Computed values

According to TASK, an O vacancy with added F near the interface of SiO2 on Si(001) (model 3) (5.6 Å into the amorphous SiO2 from interface 1) (remark: one site in one model; one charge is only metastable; the same calculation in HSE06 missed its lab check) has an ε(+1/0) − E_VBM, Si of 1.01 eV and an ε(0/-1) − E_VBM, Si of 1.13 eV.

According to HISS, a Si vacancy with added 3 H near the interface of HfO2/SiO2 on Si(001) (3.0 Å into the Si from interface 1, the upper (001) face of Si against SiO2) (remark: one site in one model; the same calculation in HSE06 missed its lab check) has an ε(+1/0) − E_VBM, Si of 0.29 eV and an ε(0/-1) − E_VBM, Si of 1.27 eV.

According to HSE, interstitial H near the Si(111)/Si₃N₄ interface (5.8 Å into the Si from interface 1, bonded to 2 Si at charge +1, bonded to 1 Si at charge -1) (remark: one site in one model; a metastable level; this method missed its lab check) has an ε(+1/0) − E_VBM, Si of 0.91 eV, an Ec − E(+1/0), Si of 0.22 eV, an E(+1/0) − EV, with EV of amorphous Si₃N₄ of 2.36 eV, a thermodynamic transition level (+1/0), energy below the conduction band minimum of amorphous Si₃N₄ of 2.09 eV, an ε(0/-1) − E_VBM, Si of 0.77 eV and an Ec − E(0/-1), Si of 0.36 eV.

At the r²SCAN level, interstitial O near the interface of HfO2 on Si(001) (7.1 Å into the amorphous HfO2 from interface 2, the lower (001) face of Si against HfO2, bonded to 2 Hf + 1 O at charge 0, bonded to 3 Hf at charge -2) (remark: one site in one model; one charge is only metastable; includes a wider rearrangement of the stack; not converged with the cell's size; its depth differs with its charge; the same calculation in HSE06 missed its lab check) shows an ε(0/-2) − E_VBM, Si of -1.45 eV.

At the HISS level, a Si dangling bond (backed by three Si, a centre of the Pb family) with N in place of the Si near the interface of Si2N2O on Si(001) (0.9 Å into the Si from interface 1) (remark: one site in one model; the defect moves or rebonds away from this site; the same calculation in HSE06 missed its lab check) shows an ε(+2/0) − E_VBM, Si of 0.52 eV.

At the HSE level, near-interface O vacancy in Al₂O₃/Si(001) (5.3 Å into the amorphous Al2O3 from interface 2, the lower (001) face of Si against Al2O3, at a site bonded to 3 Al) (remark: one site in one model; includes a wider rearrangement of the stack; not converged with the cell's size; a lower structure may be missing; this method missed its lab check) shows an ε(+2/0) − E_VBM, Si of 0.81 eV, an Ec − E(+2/0), Si of 0.32 eV, an E(+2/0) − EV, with EV of amorphous Al₂O₃ of 3.81 eV and a thermodynamic transition level (+2/0), energy below the conduction band minimum of amorphous Al₂O₃ of 1.62 eV.

According to TASK, interstitial O near the interface of Si4O5N2 on Si(001) (2.7 Å into the amorphous Si4O5N2 from interface 1, bonded to 1 N + 1 Si at charge 0, bonded to 2 Si at charge -2) (remark: one site in one model; one charge is only metastable; not converged with the cell's size; the same calculation in HSE06 missed its lab check) has an ε(0/-1) − E_VBM, Si of -0.23 eV.

According to r²SCAN, interstitial hydrogen near the interfaces of a ZrO₂/SiO₂ bilayer dielectric on Si(001) (0.7 Å into the amorphous SiO2 from interface 2, the first interface of SiO2 with ZrO2, bonded to 1 O at charge +1, bonded to 2 Zr at charge -1) (remark: one site in one model; its depth differs with its charge; the same calculation in HSE06 missed its lab check) has an ε(+1/-1) − E_VBM, Si of 0.27 eV.